Computed values

According to r2SCAN, a Zn atom (neighbours O at 1.88, 1.92, 1.96 and 2.37 Å; nearest metal Ga at 2.90 Å) in low-density non-crystalline InGaZnO4 (mass density 5.24 g/cm³) (pristine, quenched model 7) (remark: not checked against measurements; a learned potential made the glass) has an initial-state Zn 1s binding-energy shift (relative to its element's mean in the defect-free film) of 0.65 eV.